Calculated properties

| crystal | symmetry | system | theory | binding energy of the lowest direct exciton [eV] | energy of the lowest bright exciton [eV] | refractive index at 589 nm with excitons |
|---|---|---|---|---|---|---|
| BaCF | C2/m | +2.4% biaxial strain in the (001) plane | HSE06+BSE | 1.281 | 4.038 | 1.770 |